DFT (PBE) gives the (110) surface of MgHf2N3I (P4/mmm) (6.7 Å film) an avg. NN distance r$_{NN}$ of 2.307 angstrom, a film thickness measured between the outermost atomic centers of 6.789 angstrom and a shortest nearest-neighbor distance of 2.122 angstrom.
r2SCAN+D3(BJ) gives a sheet of monoclinic As1 Cl2 P1 Sn2 (Pm) (2-layer stack) an avg. NN distance r$_{NN}$ of 2.403 angstrom, a thickness between the outermost atoms of 10.07 angstrom and a mean interlayer spacing ⟨d⟩ of 6.538 angstrom.
DFT (PBEsol) predicts that the (010) surface of TiSiN2O (Cc) (5.8 Å film) has an avg. NN distance r$_{NN}$ of 1.688 angstrom, a film thickness measured between the outermost atomic centers of 5.479 angstrom and a shortest nearest-neighbor distance of 1.612 angstrom.
DFT (PBEsol) predicts that the (100) facet of tetragonal ordered Si$_{1.5}$Ge$_{0.5}$C (I$\bar{4}$m2) (4.9 Å thick) has an avg. NN distance r$_{NN}$ of 1.950 angstrom, a film thickness measured between the outermost atomic centers of 4.647 angstrom and a shortest nearest-neighbor distance of 1.823 angstrom.
DFT (PBE) gives the (100) facet of orthorhombic Ge2 Ni1 Ti1 (Pmn2$_1$) (9.8 Å thick) an avg. NN distance r$_{NN}$ of 2.482 angstrom, a film thickness measured between the outermost atomic centers of 8.015 angstrom and a shortest nearest-neighbor distance of 2.365 angstrom.
DFT (PBEsol) gives the (010) facet of cotunnite-type CaF$_2$ (5.3 Å thick) an avg. NN distance r$_{NN}$ of 2.192 angstrom, a film thickness measured between the outermost atomic centers of 4.985 angstrom and a shortest nearest-neighbor distance of 2.136 angstrom.
DFT (PBE) predicts that the (100) facet of orthorhombic C1 Si2 (Imm2) (9.7 Å thick) has an avg. NN distance r$_{NN}$ of 1.950 angstrom, a film thickness measured between the outermost atomic centers of 9.314 angstrom and a shortest nearest-neighbor distance of 1.805 angstrom.
DFT (PBE) gives the (11$\bar{2}$0) facet of trigonal As3 Ga1 In2 (P3m1) (8.6 Å thick) an avg. NN distance r$_{NN}$ of 2.568 angstrom, a film thickness measured between the outermost atomic centers of 7.183 angstrom and a shortest nearest-neighbor distance of 2.465 angstrom.
DFT (PBE) gives the (010) facet of monoclinic ordered Ga$_{0.8}$Al$_{0.2}$As (Cm) (8.2 Å thick) an avg. NN distance r$_{NN}$ of 2.475 angstrom, a film thickness measured between the outermost atomic centers of 6.639 angstrom and a shortest nearest-neighbor distance of 2.449 angstrom.
DFT (PBE) gives the (11$\bar{2}$0) facet of rhombohedral C2 Ti1 V1 (R$\bar{3}$m) (6.0 Å thick) an avg. NN distance r$_{NN}$ of 1.980 angstrom, a film thickness measured between the outermost atomic centers of 4.506 angstrom and a shortest nearest-neighbor distance of 1.903 angstrom.
DFT (PBEsol) predicts that the (010) surface of SnGeO4 (Cmmm) (6.6 Å film) has an avg. NN distance r$_{NN}$ of 1.928 angstrom, a film thickness measured between the outermost atomic centers of 6.054 angstrom and a shortest nearest-neighbor distance of 1.845 angstrom.
rev-vdW-DF2 predicts that a sheet of orthorhombic ordered GeS$_{0.5}$Se$_{0.5}$ (Pmc2$_1$) (1L nanosheet) has an avg. NN distance r$_{NN}$ of 2.468 angstrom, a thickness between the outermost atoms of 2.504 angstrom, a cell length a of 3.831 angstrom and a unit-cell parameter b of 4.283 angstrom.
DFT (PBEsol) gives the (010) facet of rhombohedral Al2 As4 In3 N1 (R3m) (4.0 Å thick) an avg. NN distance r$_{NN}$ of 2.342 angstrom, a film thickness measured between the outermost atomic centers of 3.000 angstrom and a shortest nearest-neighbor distance of 2.064 angstrom.
PBE+D3(BJ) gives a sheet of monoclinic In3 S1 Se2 (Cm) (1L nanosheet) an avg. NN distance r$_{NN}$ of 2.604 angstrom, a thickness between the outermost atoms of 5.455 angstrom, a cell length a of 3.966 angstrom and a unit-cell parameter b of 20.57 angstrom.
DFT (PBEsol) gives the (100) facet of monoclinic Mg5 O6 Zn1 (C2/m) (6.3 Å thick) an avg. NN distance r$_{NN}$ of 2.095 angstrom, a film thickness measured between the outermost atomic centers of 4.325 angstrom and a shortest nearest-neighbor distance of 2.077 angstrom.
DFT-LDA gives the (110) facet of sphalerite ZnSe (7.9 Å thick) an avg. NN distance r$_{NN}$ of 2.361 angstrom, a film thickness measured between the outermost atomic centers of 6.276 angstrom and a shortest nearest-neighbor distance of 2.350 angstrom.
r2SCAN meta-GGA gives the (110) facet of zinc-blende CdSe (8.7 Å thick) an avg. NN distance r$_{NN}$ of 2.605 angstrom, a film thickness measured between the outermost atomic centers of 6.932 angstrom and a shortest nearest-neighbor distance of 2.597 angstrom.
PBE+D3(BJ) gives a sheet of ZnPTe3 (C2/m) (1 layer) an avg. NN distance r$_{NN}$ of 2.493 angstrom, a thickness between the outermost atoms of 3.597 angstrom and a cell length a of 6.758 angstrom.
DFT (PBE) gives the (010) facet of monoclinic ordered NbAs$_{0.5}$P$_{0.5}$ (Cm) (8.5 Å thick) an avg. NN distance r$_{NN}$ of 2.496 angstrom, a film thickness measured between the outermost atomic centers of 7.038 angstrom and a shortest nearest-neighbor distance of 2.407 angstrom.
DFT (PBE) predicts that a (001) film of Ge1 Ni1 (thickness ≈ 9 Å, Si substituted for the outermost Ge) has an avg. NN distance r$_{NN}$ of 2.317 angstrom, a thickness between the outermost atoms of 6.890 angstrom and a nearest-neighbor distance between a substituted site and the rest of the film of 2.237 angstrom.
DFT-LDA predicts that the (110) surface of B2 CoAl (Pm-3m) (7.9 Å film) has an avg. NN distance r$_{NN}$ of 2.386 angstrom, a film thickness measured between the outermost atomic centers of 6.144 angstrom and a shortest nearest-neighbor distance of 2.353 angstrom.
DFT (PBEsol) predicts that the (100) facet of monoclinic Fe6 Mn1 (C2/m) (4.4 Å thick) has an avg. NN distance r$_{NN}$ of 2.378 angstrom, a film thickness measured between the outermost atomic centers of 3.598 angstrom and a shortest nearest-neighbor distance of 2.338 angstrom.
DFT (PBEsol) gives the (010) facet of orthorhombic Si1 W1 Zr1 (Ima2) (9.4 Å thick) an avg. NN distance r$_{NN}$ of 2.561 angstrom, a film thickness measured between the outermost atomic centers of 8.038 angstrom and a shortest nearest-neighbor distance of 2.371 angstrom.
r2SCAN+rVV10 gives a sheet of 1T-Sc$_2$CCl$_2$ (3-layer stack) an avg. NN distance r$_{NN}$ of 2.431 angstrom, a thickness between the outermost atoms of 23.54 angstrom and a mean interlayer spacing ⟨d⟩ of 8.879 angstrom.